{"formula": "MoP", "sg": "P-6m2, no. 187", "case": "Pt solute, rich limits set by the pure elements or spontaneous vacancies, ignoring other compounds", "xc": "r²SCAN", "remark": "this method missed its lab check", "activation energy for P-vacancy-mediated diffusion at equilibrium under Mo-rich conditions, referenced to the most stable site [eV]": 3.35, "activation energy for P-vacancy-mediated diffusion at equilibrium under P-rich conditions, referenced to the most stable site [eV]": 7.15}